Within r2SCAN+SOC, CaZnSi (P63/mmc) (remark: The undoped crystal's own electrons and holes change the coefficient by 10 μV/K or more up to 10²⁰ per cm³ at 300 K, up to 10²⁰ at 600 K and up to 10²⁰ at 900 K, and the second set's often at heavier doping and lower temperature too. Those values, of which some even have their sign reversed, hang on the overlap, and on giving electrons and holes the same relaxation time. r2SCAN can close a real gap. HSE06 gives these bands no gap) is found to have a relaxation-time-normalized electrical conductivity of the undoped crystal at 300 K of 48 ×10¹⁸ per Ω m s, a relaxation-time-normalized electrical conductivity of the undoped crystal at 600 K of 53 ×10¹⁸ per Ω m s and a relaxation-time-normalized electrical conductivity of the undoped crystal at 900 K of 61 ×10¹⁸ per Ω m s.
Fe2Si (P-3m1) was studied in DFT (r2SCAN), where its rms atomic displacement of iron per Cartesian direction at 298 K equals 0.054 Å and its rms atomic displacement of silicon per Cartesian direction at 298 K equals 0.061 Å.
Within HSE06+SOC, free holes in CdP2 (I4122) is found to have a S at carrier concentration 1e+18 cm⁻³ and T = 900 K of 632 μV K⁻¹, a S at carrier concentration 1e+19 cm⁻³ and T = 900 K of 435 μV K⁻¹, a S at carrier concentration 1e+20 cm⁻³ and T = 900 K of 242 μV K⁻¹ and a S at carrier concentration 1e+21 cm⁻³ and T = 900 K of 86 μV K⁻¹.
Ba3BAsS7 (Pnma) was studied in r2SCAN+rVV10, where its rms atomic displacement of barium per Cartesian direction at 298 K equals 0.120 Å, its rms atomic displacement of boron per Cartesian direction at 298 K equals 0.111 Å, its rms atomic displacement of arsenic per Cartesian direction at 298 K equals 0.102 Å and its rms atomic displacement of sulfur per Cartesian direction at 298 K equals 0.131 Å.